Task: estimate the GGA-PBEsol result for ordered LaIr2Ge0.5Si1.5 (space group P-4m2, no. 115) (-2.4% biaxial strain parallel to (001)).
Answer: calculated band gap 0.00 eV